Simulation summary

crystal, symmetry, case, method, remark, energy relative to the ferromagnetic start [meV per Ni atom]
ScPd₂Ni, #123, spin polarisation off, BEEF-vdW, doubtful: it includes the strain energy of another functional's geometry, 1.68
L12 Ni₃In, -, alternating spin-up and spin-down (111) planes, TM, doubtful: it includes the strain energy of another functional's geometry, 13.56